Simulation summary

We ran RPBE on Sc at the Σ3 (112)[1-10] symmetric tilt grain boundary in bcc Mo (one solute atom per 0.73 nm²) (remark: the same calculation in r2SCAN missed its lab check) and found that its solute binding energy at the most stable site relative to a substitutional site in bulk Mo, negative if bound is 0.01 eV.